Computed values

r²SCAN on HSE06 geometries predicts that a Mg–Fe defect pair (Mg$_{\mathrm{Ga}}$–Fe$_{\mathrm{Ga}}$) in α-GaN (charge -1, spin 5/2, about Cs symmetry, nucleus: Ga with 4 N at 1.94 to 1.95 Å, 3.18 Å from the atom with the most spin) has a ⁶⁹Ga quadrupole coupling constant of -1.29 MHz and a spin density integrated over the atom's Voronoi cell of 0.009 electrons.

HSE06 gives a C dangling bond (backed by three C, a C on a Si site of the top layer) with B in place of the C near the interface of SiO2 on the polar faces of 4H-SiC (model 4) (in the 4H-SiC, 1.1 Å away from interface 1 with SiO$_{2}$, Si face (0001)) (remark: one site in one model) a net spin magnetic moment in charge state 0 of 0.00 μ_B, a nearest-neighbour distance of the B atom (B–C), q = 0 of 1.638 Å and an IAO-based partial atomic charge on B at total charge 0 of 0.27 e.

rev-vdW-DF2//r²SCAN+rVV10 predicts that the etch step (*Ge)(*Si)(*SiCl)SiCl + Cl(g) → (*Si)(*SiCl)SiCl2 + *Ge• (Cl• breaking the Si-Ge back bond, from the Si side; Ge in place of one of the site's Si neighbours) on Si(100)-(2×1), with one Cl on each dimer atom (1.18 nm² cell) (remark: r2SCAN+rVV10 missed its lab check on barriers; its electronic state is in doubt; other bonds change too; semilocal DFT tends to lower or remove radicals' barriers; the etchant has already bound at the start; the path was followed in a higher electronic state; the saddle may be that of another motion; without the halogen atom's spin-orbit coupling) has an E$_{TS}$ relative to the separated reactants of -0.31 eV.

r²SCAN+rVV10 gives the etch step *TaCl2 + *Cl → TaCl3(g) (the Ta is an adatom, and takes Cl from the terrace) on Cl-covered Ta(110) (4.9 Cl atoms per nm² on the terrace) (cell area 1.23 nm²) a tantalum-chlorine distance in the transition-state geometry, for the bond that forms of 3.07 Å and a lower bound on the magnitude of the transition-state imaginary frequency of 57 1/cm.